{"compound": "a-In-Ga-O (cation ratio In:Ga = 1:1)", "system": "Ga atom (bonded to 4 O at 1.83 to 1.95 Å), defect-free, quenched sample 5", "method": "r²SCAN", "remark": "such values missed their lab check; a learned potential made the glass", "nuclear quadrupole coupling constant C_Q of ⁷¹Ga [MHz]": -26.0, "electric field gradient asymmetry parameter": 0.85}